DFT results

BiKLaO11Sb3 (P23) / r2SCAN+U / density: 6.84 g/cm³ / energy above competing phases: 41 meV/atom
FePtSi (iron platinum silicide) (Pnma) / r²SCAN / density: 11.24 g/cm³ / cohesive energy: 5.43 eV/atom / states at Fermi level: 0.314 per eV per atom
Ba2NiF6 (barium nickel fluoride) (I4/mmm) / r2SCAN+U+rVV10 / density: 5.65 g/cm³ / energy above competing phases: 11 meV/atom
Pt5AlSi (P4/mmm) / GGA-PBEsol / density: 16.41 g/cm³ / states at Fermi level: 0.45 per eV per atom
LiAlO2 (lithium aluminate) (I-42d) / r2SCAN+U / density: 2.72 g/cm³ [lab value: LiAlO2 (phase not stated): density = 2.55 g/cm³]
CaWN2 (calcium tungsten nitride) (P6_3/mmc) / r2SCAN+rVV10 / density: 9.39 g/cm³ / energy above competing phases: -113 meV/atom / cohesive energy: 6.22 eV/atom
Na2W4O13 (sodium tetratungstate) (P-1), ISPIN = 1 / r²SCAN / density: 6.27 g/cm³ / cohesive energy: 6.07 eV/atom
LiTl5Ag4S10 (C2/m) / r2SCAN+rVV10 / density: 7.32 g/cm³ / energy above competing phases: 39 meV/atom / cohesive energy: 3.13 eV/atom / states at Fermi level: 0.34 per eV per atom
Pd2CuAg (P4/mmm) / r²SCAN / density: 10.90 g/cm³ / energy above competing phases: 15 meV/atom / cohesive energy: 3.83 eV/atom / states at Fermi level: 0.45 per eV per atom
Ba3TaF11 (barium tantalum fluoride) (Cmcm) / r2SCAN+rVV10 / density: 6.17 g/cm³ / cohesive energy: 5.65 eV/atom
CsAgTe (cesium silver telluride) (P-1) / r2SCAN+rVV10 / density: 5.29 g/cm³ / energy above competing phases: 23 meV/atom / cohesive energy: 2.89 eV/atom
KLiZnGeP4 (I-4) / r2SCAN+rVV10 / density: 2.76 g/cm³ / energy above competing phases: 54 meV/atom / cohesive energy: 3.22 eV/atom